Simulation summary

With PBEsol on HSE06 geometries, we obtain for Hg on Ga's site in wurtzite GaN (P63mc) (charge +1, spin 1, about Cs symmetry, nucleus: Ga with 4 N at 1.93 to 1.95 Å, 3.91 Å from the atom with the most spin, mean of 2 alike) a ⁶⁹Ga quadrupole coupling constant of -7.02 MHz and a spin density integrated over the atom's Voronoi cell of 0.004 electrons.